First-principles data

compound	symmetry	case	method	result
CeCo₂Si₂(100) surface	I4/mmm	film thickness 7.8 Å	r2SCAN meta-GGA	surface energy per unit area 1.9 J/m^2
Pb₃HgSeTe₃(010) surface	Amm2	film thickness 6.1 Å	GGA-PBE	conduction band minimum below the vacuum level 3.7 eV